Mo2S7TeW2 [P3m1] | rev-vdW-DF2 (remark: doubtful: the gap is so narrow that the bands may be inverted) | electron effective mass 0.68 m_e
HgMg3S3Se [P3m1] | WC | electron effective mass 0.17 m_e
PbS2Sn, 2D form, in-plane strain: +0.75%, biaxial | GLLB-SC | electron effective mass 0.23 m_e
Si3CO8 [C2], -0.75% biaxial strain in the (001) plane | DFT-PBEsol | electron effective mass 0.52 m_e
AlGaO3 [Pmn2_1], +1% (001) biaxial strain | DFT (LDA) | electron effective mass 0.39 m_e
ordered Ga0.6Al0.4As [R3m] | DFT-r2SCAN | electron effective mass 0.08 m_e
O6Sr2TiZr [Pmm2] | DFT-PBEsol (remark: doubtful) | electron effective mass 0.84 m_e
Al2GaInN4 [Pm] | DFT-r2SCAN | electron effective mass 0.21 m_e